Simulation summary

Within PBEsol, Lu2RhCuGe4 (Amm2) is found to have a volume of 18 Å³/atom.

TaNi6Cd (P4/mmm) was studied in LDA, where its volume equals 12 Å³/atom.

Mg2Ni2Ga3 (C2/m) was studied in r2SCAN, where its mean distance from the Ni site to its 10 nearest neighbours equals 2.582 Å.

Bi2Si3O9 (P63/m) (at 4 GPa) was studied in PBEsol, where its hole mass (harmonic mean over directions) equals 1.476 m_e.

Within HSE06+D3(BJ), TiPt3S3Se5 (P3m1) is found to have an energy of formation of -0.7 eV/atom.

Within r2SCAN+rVV10, HfZrMoTe6 (P3m1) is found to have a volume of 29 Å³/atom.

La2Ni2SnSiN2 (P4mm) was studied in PET-OMat-S (machine-learned potential), where its energy of formation equals -0.9 eV/atom.

AlB4N5 (I-4) (+1.5% uniaxial strain along [001]) was studied in TASK, where its hole mass (harmonic mean over directions) equals 0.577 m_e.